Formula, System, Functional, Remark, Result
non-crystalline Al2O3 confined between the (001) faces of two TiN electrodes, N atom (bonded to 5 Ti at 2.03 to 2.15 Å; in the electrode's outer plane) in a stack, PBEsol ΔSCF on r2SCAN geometries, "atoms' shifts narrowly missed their lab check; one small model of the interface; the stack has a lower, rebuilt form", "N 1s binding energy relative to the Fermi level, calibrated to one measured line 397.06 eV; EB(N 1s) − mean EB(N 1s, electrode interior) -0.30 eV; N 1s BE shift due to initial-state effects, relative to the average BE inside the electrode -0.25 eV; N 1s final-state shift (screening part only) relative to the electrode-interior mean -0.05 eV"
a-Si3N4 with 4.3 NH2/nm² and 4.3 NH/nm², "surface N atom (bonded to N and 2 Si; 3.0 Å below the adsorbate-free surface's top heavy atom) beside reacted F2 (split into 2 × F (on Si)), adsorbed at an areal density of 0.86/nm²", r2SCAN ΔSCF on r2SCAN+rVV10 geometries, "its lab check passed, but had no case like this; one small patch, and a learned potential made the glass; the surface is metastable, as it has a lower form; other products may be lower", "N 1s BE (vs. E_vac of the adsorbate-free surface, one-point calibration to experiment) 401.95 eV; N 1s relative binding energy (substrate line set to zero) 0.93 eV; initial-state term of ΔEB(N 1s) relative to the substrate line 0.82 eV; N 1s final-state shift vs. the substrate line 0.11 eV"